## gas-phase reaction Sn(SiH3)Cl3 → SnCl3 + SiH3
a collision-limit estimate on ωB97M(2)//PBE0-D3(BJ) results
remark: not checked against measurements
log10 of an upper bound on the high-pressure rate constant in s⁻¹ (200 °C): -11.9
log10 of an upper bound on the high-pressure rate constant in s⁻¹ (300 °C): -6.6
log10 of an upper bound on the high-pressure rate constant in s⁻¹ (400 °C): -2.8

## a-In–Ga–Zn–O with cation ratio In:Ga:Zn = 1:1:2, Zn atom (bonded to 3 O at 1.88 to 1.93 Å), quenched structure 5, no defects
r²SCAN with semicore states results
remark: such values missed their lab check; a learned potential made the glass
quadrupole coupling C_Q of ⁶⁷Zn: 55.5 MHz

## Ga-Zn-O in the amorphous phase (Ga:Zn at. ratio 1:1), Ga atom (with a share of the trapped electrons; neighbours O at 1.87, 1.90 and 1.94 Å; nearest metal Ga at 2.38 Å; 2.24 Å from the defect) at interstitial H (charge -1; as a hydroxyl; nearest metals Ga at 2.2 Å, Ga at 2.4 Å, Zn at 2.4 Å, Zn at 2.6 Å and Zn at 2.7 Å)
HSE06 on r²SCAN geometries results
remark: such values missed their lab check; a learned potential made the glass; metals trap two of the electrons, and in HSE06 such forms are almost never as stable as charge +1; includes a lasting rearrangement of the glass
quadrupole coupling C_Q of ⁷¹Ga: -20.5 MHz
field-gradient asymmetry η: 0.47

## bare Cu(111), Ga atom (bonded to C, and to 3 Cu of the surface) of intact adsorbed GaMe, coverage 1.14 per nm²
r²SCAN ΔSCF on r²SCAN+rVV10 geometries results
remark: not checked against measurements
core-level Ga 2p3/2 binding-energy shift (relative to Ga bonded to C in gaseous GaMe, after adding the adsorbate-free surface's work function): -2.95 eV
initial-state part of the Ga 2p3/2 shift (relative to Ga bonded to C in gaseous GaMe, after adding the adsorbate-free surface's work function): 1.25 eV
final-state (screening) part of the Ga 2p3/2 shift (relative to Ga bonded to C in gaseous GaMe, after adding the adsorbate-free surface's work function): -4.20 eV

## model native oxide of Cu: Cu₂O(100), bridging OH coverage 5.6 per nm², reaction O-H* + Ru(PhEt)(Et-chd) → O-Ru(Et-chd)(PhEt·H)* (Ru(PhEt)(Et-chd) = (1-ethyl-1,4-cyclohexadiene)(ethylbenzene)ruthenium), slab cell with a surface area of 1.43 nm²
r²SCAN+rVV10 results
H-C distance at the transition state (a bond that the reaction forms): 1.34 Å
Ru-O distance at the transition state (a bond that the reaction forms): 2.24 Å
O-H distance at the transition state (a bond that the reaction breaks): 1.30 Å
lower bound on the transition state's imaginary frequency: 1154 cm-1

## MoH2Cp2 adsorbed on Mo(110)
detailed balance with unit sticking on optB88-vdW//rev-vdW-DF2 results
remark: the same calculation in rev-vdW-DF2 missed its lab check on binding energies; some starts fell apart, so it may be short-lived
log10 of the desorption rate constant in s⁻¹ (200 °C): -12.7
log10 of the desorption rate constant in s⁻¹ (300 °C): -7.3
log10 of the desorption rate constant in s⁻¹ (400 °C): -3.5

## isolated neutral Sc–Lu atom pair, lowest-energy state found, with respect to the isolated atoms
scalar-relativistic ωB97M-V results
remark: not checked against measurements
interaction energy (1.3 Å apart): 37.27 eV
interaction energy (1.4 Å apart): 24.78 eV
interaction energy (1.5 Å apart): 16.56 eV
interaction energy (1.6 Å apart): 10.99 eV
interaction energy (1.8 Å apart): 4.517 eV
interaction energy (2 Å apart): 1.905 eV

## initially bare TiN(100) with 8.4 N per 100 Å² replaced by O, removal of one surface atom as NO(g), A = 0.71 nm² per surface cell
r²SCAN+rVV10 results
remark: not checked against measurements; an upper bound
removal energy (at the easiest site found, with any ligands taken from the surface): 9.93 eV

## amorphous In-Ga-Zn oxide (In:Ga:Zn = 1:1:4), In atom (neighbours O at 2.07, 2.12, 2.13, 2.16 and 2.29 Å; nearest metal Zn at 3.11 Å; 5.38 Å from the defect) at an O vacancy holding one H (charge 0; as H on metal; the missing O was bonded to 2 Ga and 2 Zn; nearest metals Zn at 1.4 Å, Ga at 1.9 Å, Ga at 2.3 Å, Zn at 2.6 Å and Zn at 3.0 Å)
LAK on r²SCAN geometries results
remark: a learned potential made the glass; this form is never the stable one in HSE06
net s spin on the atom (in its PAW sphere): -0.002 electrons
net p spin on the atom (in its PAW sphere): -0.002 electrons
net d spin on the atom (in its PAW sphere): 0.000 electrons

## Mg/Si co-doped rocksalt AlN with 8.33% Mg and 8.33% Si on the cation sites, σ = 0, single SQS configuration, Al₄₀Mg₄Si₄N₄₈
LDA results
remark: the same calculation in r2SCAN+rVV10 missed its lab check
energy relative to the wurtzite phase: 182.4 meV per formula unit

## a shorted capacitor of polar (Pca21) Hf0.5Zr0.5O2 (111) between Pt(111) electrodes, 6 cation planes thick, ordered alloy, fcc Pt strained to fit the film, abrupt single-domain model, polarization counted from cubic fluorite, planes counted from the interface that the polarization points away from
r²SCAN+rVV10 results
remark: not checked against measurements; an electrode reconstructed
density of states at the Fermi level in cation plane 1: 0.028 per eV per cation
density of states at the Fermi level in cation plane 2: 0.0019 per eV per cation
density of states at the Fermi level in cation plane 3: 0.00010 per eV per cation
density of states at the Fermi level in cation plane 4: 0.00013 per eV per cation
density of states at the Fermi level in cation plane 5: 0.0023 per eV per cation
density of states at the Fermi level in cation plane 6: 0.038 per eV per cation

## BF₃ on fluorinated m-HfO₂(001) (7.6 bridging F/nm²), 0.95 intact molecules per nm²
r²SCAN+rVV10 results
remark: not checked against measurements; one of several forms of this termination; the surface is metastable, as it has a lower form
adsorption energy (negative if bound): -1.56 eV

## unsupported 4-cation-layer ZrO₂ (110) slab cleaved from the centrosymmetric orthorhombic Pbcn phase, indices for (a, b, c) = (5.0, 5.6, 5.2) Å, 2 H₂O(ads) per 39 Å² on each side
r²SCAN+rVV10 results
remark: not checked against measurements; the Pbcn crystal isn't quite a minimum; it may have no barrier to the lower form; only metastable
mean bond length in cation layer 1 (counted from the surface, mean of both faces): 2.117 Å
mean bond length in cation layer 2 (counted from the surface, mean of both faces): 2.132 Å

## wz-GaN with a cation-site La concentration of 8.33%, (0001) film, +2% epitaxial strain, one Ga₄₄La₄N₄₈ SQS supercell
LDA results
remark: not checked against measurements
static permittivity perpendicular to c (at fixed strain): 12.03
static permittivity along c (at fixed strain): 13.03

## the reaction COH* → OH* + C* on Si-terminated PtSi(011) (axes b < a < c)
r²SCAN+rVV10//rev-vdW-DF2 results
remark: not checked against measurements; the surface itself rearranges
reaction energy (each species adsorbed separately): -0.86 eV

## La₂BiN [P4/nmm, tetragonal], r2SCAN-optimized geometry
r²SCAN + spin-orbit coupling + Boltzmann transport with a constant mean free path results
remark: the same calculation in r2SCAN missed its lab check; without dispersion, so weakly bound layers or chains may lie too far apart; its Fermi surface is small, so slight doping could change this greatly; it has a gap, or nearly one, in some functional, so may be no metal
ordinary weak-field Hall coefficient at 295 K (negative if electron-like) (field along a): 44.8 ×10⁻¹⁰ m³/C
ordinary weak-field Hall coefficient at 295 K (negative if electron-like) (field along c): -22.2 ×10⁻¹⁰ m³/C
ordinary weak-field Hall coefficient at 295 K (negative if electron-like) (averaged over directions): 22.4 ×10⁻¹⁰ m³/C